Calculated properties

MgHg3Te4 in #31 by r²SCAN → cell parameter a 9.244 angstrom, b lattice parameter 7.999 angstrom, lattice parameter c 7.594 angstrom
Nb14ZnSn in #123 by r²SCAN → cell parameter a 6.630 angstrom, lattice parameter c 6.570 angstrom
FePtCu2 in #119, Ag substituting for Pt, 1-in-8 replacement by r²SCAN → cell parameter a 3.761 angstrom, lattice parameter c 7.260 angstrom, ⟨d⟩ from the doped site to its 12 NNs 2.649 angstrom, relative variation of the volume per atom 0.402 %
Pt3SSe3Te2 in #1 by PBEsol → cell parameter a 3.826 angstrom, b lattice parameter 4.981 angstrom, lattice parameter c 10.11 angstrom
Nb14VSn in #123 by r²SCAN → cell parameter a 6.608 angstrom, lattice parameter c 6.590 angstrom
V9Se8 in #1 by r²SCAN → cell parameter a 6.699 angstrom, b lattice parameter 6.759 angstrom, lattice parameter c 6.795 angstrom
Mg2Si in Pnma, Ca substituting for Mg (13-fold site), 1 in 32 by r²SCAN → cell parameter a 7.025 angstrom, b lattice parameter 4.211 angstrom, lattice parameter c 8.014 angstrom, ⟨d⟩ from the doped site to its 13 NNs 3.223 angstrom, relative variation of the volume per atom 1.067 %
SnGeBi2Se5 in #8, Cu substituting for Sn, 1-in-4 replacement by r²SCAN → cell parameter a 13.11 angstrom, b lattice parameter 5.820 angstrom, lattice parameter c 9.340 angstrom, ⟨d⟩ from the doped site to its 6 NNs 2.760 angstrom, relative variation of the volume per atom -3.134 %
AuSbTe2 in #65 by r²SCAN → cell parameter a 5.971 angstrom, b lattice parameter 8.473 angstrom, lattice parameter c 4.279 angstrom
Cs2Rb2HgBi2 in R-3m by r²SCAN → cell parameter a 6.436 angstrom, lattice parameter c 32.37 angstrom
Hg3PI3 in #6, Zn substituting for Hg (2-fold site), 1-in-12 replacement by r²SCAN → cell parameter a 7.425 angstrom, b lattice parameter 4.520 angstrom, lattice parameter c 7.569 angstrom, mean nearest-neighbor distance d_NN of the dopant site 2.358 angstrom, relative variation of the volume per atom -0.682 %
Ti4SnN2O in #187 by r²SCAN → cell parameter a 3.063 angstrom, lattice parameter c 11.83 angstrom, density ρ 6.119 g/cm³, mean nearest-neighbour distance 2.205 angstrom, separation of the closest pair of atoms 2.072 angstrom
K2AuSb in Cmcm, Cd substituting for Au, 1 in 8 by r²SCAN → cell parameter a 10.48 angstrom, b lattice parameter 8.042 angstrom, lattice parameter c 6.464 angstrom, ⟨d⟩ from the doped site to its 2 NNs 2.749 angstrom, relative variation of the volume per atom 0.140 %
CsKSb3 in #69, Rb substituting for K, 1-in-6 replacement by r²SCAN → cell parameter a 9.292 angstrom, b lattice parameter 10.99 angstrom, lattice parameter c 17.68 angstrom, ⟨d⟩ from the doped site to its 10 NNs 3.884 angstrom, relative variation of the volume per atom 0.842 %
TiCl2 in #42, Nb substituting for Ti, 1-in-12 replacement by r2SCAN+D3(BJ) → cell parameter a 3.242 angstrom, b lattice parameter 12.63 angstrom, lattice parameter c 5.604 angstrom, ⟨d⟩ from the doped site to its 6 NNs 2.496 angstrom, relative variation of the volume per atom 0.106 %
MoNiAu2 in #99 by r²SCAN → cell parameter a 2.765 angstrom, lattice parameter c 7.923 angstrom